## bare Co(0001), Br atom (bonded to 3 Co of the surface; one of 2 alike) of reacted Br2 (split into 2 × Br (on Co)), coverage 1.19 per nm²
r²SCAN+rVV10 results
remark: other products may be lower
Br(adsorbate)-Co(surface) bond distance: 2.47 Å
z coordinate relative to the highest non-hydrogen atom of the slab without adsorbate: 2.0 Å